Simulation summary

* gas-phase dissociation MoO2H(iPr-amd)⁺ (rearranged) → MoO2(iPr-amd)⁺ + H, iPr-amd: N,N'-diisopropylacetamidinato: ωB97M-V//ωB97X-D3(BJ) (remark: not checked against measurements) dissociation energy D_0 3.38 eV
* bare monoclinic-phase HfO₂ (1̄11) substrate, C atom (in C3H5O2; bonded to 3 H and C) of reacted EtCOOH (split into C3H5O2 (on Hf) and H (on O)), at a coverage of 0.76/nm²: HSE06 ΔSCF on r2SCAN+rVV10 geometries (remark: not checked against measurements; other products may be lower) C 1s binding energy shift referenced to gas-phase C2H5COOH (C bonded to 3 H and C) -0.75 eV
* TS of the protolysis WF₆(g) + HBr(g) → WBrF₅(g) + HF(g), on the singlet potential energy surface: ωB97X-D3(BJ) absolute value of the imaginary frequency 611 cm-1, Hirshfeld fragment charge (first reactant) -0.07 e
* additional F atom in a-Ru₈₀P₂₀, averaged over cells: DFT-r2SCAN (remark: not checked against measurements; a most stable site has a host atom moved to another place, and a lower one may have been missed; a learned potential made the glass) ΔZPE of the solution energy at the ground-state site, from gas-phase F₂ 0.02 eV
* the aqueous half-reaction [MoO3F(H2O)]⁻ + H2O + H⁺ + e⁻ ⇌ [MoOF(OH)3(H2O)]⁻: ωB97M-V/SMD//B3LYP-D4 with no outer waters (remark: this method missed its lab check; the method's mean absolute error on like measurements is 0.49 V) standard electrode potential relative to the standard hydrogen electrode (SHE) 0.10 V
* non-crystalline In–Ga–Zn oxide with [In]:[Ga]:[Zn] = 4:1:1, O atom (bonded to 1 In, 1 Ga and 1 Zn; 3.16 Å from the defect) at an O vacancy holding one H (charge -1; as H on metal; the missing O was bonded to 2 In, 1 Ga and 1 Zn; nearest metals In at 1.7 Å, Ga at 1.8 Å, Zn at 2.3 Å, In at 2.5 Å and Zn at 3.8 Å): HSE06 on r2SCAN geometries (remark: such values missed their lab check; a learned potential made the glass; metals trap two of the electrons, and in HSE06 such forms are almost never as stable as charge +1) NQCC C_Q for ¹⁷O 5.91 MHz
* Si-terminated ZrSi₂(021) slab with Sn substituted at one Si site 0.4 Å below the surface, axes c < a < b: BEEF-vdW on rescaled rev-vdW-DF2 geometries (remark: the same calculation in rev-vdW-DF2 missed its lab check on pure metals) substitution energy referenced to solid α-Sn and solid Si -0.40 eV
* amorphous Ga₂O₃ (a-Ga₂O₃), O atom (of a hydroxyl; neighbours Ga at 1.89 Å (which has 4 O), Ga at 1.92 Å (4 O); H at 0.973 Å; 0.97 Å from the defect) at interstitial H (charge +1; as a hydroxyl; nearest metals Ga at 2.4 Å, Ga at 2.5 Å, Ga at 2.7 Å, Ga at 3.0 Å and Ga at 3.5 Å), smeared by 1 eV, energy axis anchored to the peak position measured for ZnO: r2SCAN with half a core hole (remark: such values missed their lab check; a learned potential made the glass; includes a lasting rearrangement of the glass) onset energy of the oxygen K-edge NEXAFS spectrum at the 0.25 Mb level 535.21 eV, center of gravity of the O K-edge absorption from 528 to 548 eV 540.45 eV, X-ray absorption peak energy Ep (O K edge, 1st of 2 peaks) 537.8 eV, energy of the 2nd of 2 peaks in the O K-edge XANES 540.5 eV